Task: estimate the r2SCAN+rVV10 result for triclinic CaBi(AsO4)Cl2 (#2).
Answer: total magnetic moment per atom 0.00 Bohr magnetons per atom

Q: What does DFT-r2SCAN give for monoclinic Cu3MgRh2O6 (#12) (remark: the magnetic order is undecided)?
A: The total magnetic moment per atom is 0.06 Bohr magnetons per atom.

Task: estimate the DFT-r2SCAN result for orthorhombic BaInNb2N5 (#33).
Answer: total magnetic moment per atom 0.00 Bohr magnetons per atom

Task: estimate the DFT-r2SCAN result for monoclinic HfSi2O6 (#15).
Answer: total magnetic moment per atom 0.00 Bohr magnetons per atom

Q: What does r2SCAN+U give for cubic Mn3WO6 (#206) (remark: the magnetic order is undecided)?
A: The total magnetic moment per atom is 0.50 Bohr magnetons per atom.

Task: estimate the DFT-r2SCAN result for cubic VMn3Co8Si4 (#221).
Answer: total magnetic moment per atom 1.12 Bohr magnetons per atom

Task: estimate the DFT-r2SCAN result for tetragonal Co4Sn5 (#116).
Answer: total magnetic moment per atom 0.00 Bohr magnetons per atom

Task: estimate the r2SCAN+rVV10 result for monoclinic Sn2GeO6 (#14).
Answer: total magnetic moment per atom 0.00 Bohr magnetons per atom

Task: estimate the r2SCAN+rVV10 result for CuC (Cmcm).
Answer: total magnetic moment per atom 0.00 Bohr magnetons per atom

Task: estimate the DFT-r2SCAN result for orthorhombic dicobalt silicide.
Answer: total magnetic moment per atom 0.51 Bohr magnetons per atom

Q: What does DFT-r2SCAN give for trigonal V3Fe3Sn4 (#164) (remark: the magnetic order is undecided)?
A: The total magnetic moment per atom is 0.99 Bohr magnetons per atom.

Task: estimate the DFT-r2SCAN result for hexagonal Hf2Ni3Cu4Cd2Zn (#186) (remark: the magnetic order is undecided).
Answer: total magnetic moment per atom 0.02 Bohr magnetons per atom

Q: What does DFT-r2SCAN give for tetragonal TiMnH (#123)?
A: The total magnetic moment per atom is 0.00 Bohr magnetons per atom.

Task: estimate the r2SCAN+rVV10 result for triclinic LaGeO2(PO4) (#2).
Answer: total magnetic moment per atom 0.00 Bohr magnetons per atom

Q: What does r2SCAN+rVV10 give for orthorhombic CuCoCr2Te6 (#74) (remark: the magnetic order is undecided)?
A: The total magnetic moment per atom is 0.53 Bohr magnetons per atom.

Task: estimate the DFT-r2SCAN result for triclinic YZrIrO6 (#2) (remark: the magnetic order is undecided).
Answer: total magnetic moment per atom 0.01 Bohr magnetons per atom

Task: estimate the DFT-r2SCAN result for Ga2Ge7 (R-3m).
Answer: total magnetic moment per atom 0.00 Bohr magnetons per atom

Q: What does r2SCAN+D4 give for LiGa3GeBiSb (P3m1)?
A: The total magnetic moment per atom is 0.00 Bohr magnetons per atom.

Task: estimate the DFT-r2SCAN result for monoclinic SrY2ZnO5 (#11).
Answer: total magnetic moment per atom 0.00 Bohr magnetons per atom

Q: What does DFT-r2SCAN give for Ba2Ni3Ir5 (Pmc21) (remark: the magnetic order is undecided)?
A: The total magnetic moment per atom is 0.11 Bohr magnetons per atom.

Task: estimate the DFT-r2SCAN result for orthorhombic NiPd2Se (#63).
Answer: total magnetic moment per atom 0.00 Bohr magnetons per atom

Q: What does DFT-r2SCAN give for orthorhombic NaFeGeO4 (#62)?
A: The total magnetic moment per atom is 0.00 Bohr magnetons per atom.

Task: estimate the DFT-r2SCAN result for hexagonal Li2MgTi3Sb2Te3 (#186).
Answer: total magnetic moment per atom 0.00 Bohr magnetons per atom

Q: What does DFT-r2SCAN give for orthorhombic Ba2Rh5B4 (#69)?
A: The total magnetic moment per atom is 0.00 Bohr magnetons per atom.

Task: estimate the DFT-r2SCAN result for orthorhombic CaLa2ZrSe6 (#58).
Answer: total magnetic moment per atom 0.00 Bohr magnetons per atom

Task: estimate the r2SCAN+rVV10 result for monoclinic CaSn3Ta2O12 (#15).
Answer: total magnetic moment per atom 0.00 Bohr magnetons per atom

Q: What does r2SCAN+U give for Cu3O4 (P21)?
A: The total magnetic moment per atom is 0.00 Bohr magnetons per atom.

Task: estimate the r2SCAN+rVV10 result for orthorhombic BiMoO4 (#52) (remark: the magnetic order is undecided).
Answer: total magnetic moment per atom 0.15 Bohr magnetons per atom

Q: What does DFT-r2SCAN give for In5Ge3 (P-1)?
A: The total magnetic moment per atom is 0.00 Bohr magnetons per atom.

Q: What does DFT-r2SCAN give for monoclinic InTi4N5 (#10)?
A: The total magnetic moment per atom is 0.00 Bohr magnetons per atom.

Q: What does DFT-HSE06 give for triclinic Cs23Ti12O35 (#1) (remark: the magnetic order is undecided)?
A: The total magnetic moment per atom is 0.01 Bohr magnetons per atom.

Task: estimate the DFT-r2SCAN result for monoclinic Nb3V2Te4 (#10).
Answer: total magnetic moment per atom 0.00 Bohr magnetons per atom